Compound, Theory, Result
"As-doped a-Ti0.50Si0.50/Si contact (sample 6, dopant on Si site 10 in the film, coordination 4 Ti + 4 Si)", "r2SCAN (VASP, relaxed, k points: 4)", dopant segregation energy referenced to the bulk -0.43 eV; electron Schottky barrier shift ΔφBn -0.01 eV; excess volume introduced by the dopant 2.31 Å3
"Al-doped a-Ti0.50Si0.50/Si contact (sample 15, dopant on Si site 4 in the film, coordination 6 Ti + 2 Si)", HSE06+SOC, dopant segregation energy referenced to the bulk -1.22 eV; electron Schottky barrier shift ΔφBn -0.162 eV
"Ga for Ge in the film (site 6, with 7 Ti and 2 Si as neighbours) at a contact of amorphous Ti0.62(Si,Ge)0.38 on Si0.5Ge0.5, sample 4", "HSE06 (VASP, unrelaxed, k points: 2)", dopant segregation energy referenced to the bulk -0.44 eV; electron Schottky barrier shift ΔφBn 0.000 eV
"B substituting for Si in plane 2 (site 1, 4 Si neighbors) at the a-Ti0.50Si0.50/Si interface, sample 23", "HSE06 (VASP, unrelaxed, k points: 2)", dopant segregation energy referenced to the bulk -0.71 eV; electron Schottky barrier shift ΔφBn 0.370 eV
Se_Si defect coordinated to 6 Ti and 2 Si at site 3 in plane 1 of Si/a-Ti0.50Si0.50 junction sample 11, "r2SCAN (VASP, unrelaxed, k points: 4)", dopant segregation energy referenced to the bulk -1.88 eV; electron Schottky barrier shift ΔφBn -0.032 eV
"substitutional Al on Si site 1 (2 Ge and 2 Si neighbors) in layer 2 of the a-Ti0.33(Si,Ge)0.67/Si0.5Ge0.5 interface (sample 3)", HSE06+SOC, dopant segregation energy referenced to the bulk -0.23 eV; electron Schottky barrier shift ΔφBn 0.411 eV
"As in a void of the film (site 2, with 4 Zr and 3 Si as neighbours) at a contact of amorphous Zr0.50Si0.50 on Si, sample 2", HSE06+SOC, dopant segregation energy referenced to the bulk -1.26 eV; electron Schottky barrier shift ΔφBn 0.188 eV
"wide sample 7 of an amorphous Ti0.50Si0.50 contact on Si with Sb at interstitial site 2 of the film (neighbours: 3 Ti, 6 Si)", "r2SCAN (VASP, relaxed)", dopant segregation energy referenced to the bulk -0.48 eV; electron Schottky barrier shift ΔφBn 0.051 eV; excess volume introduced by the dopant 22.9 Å3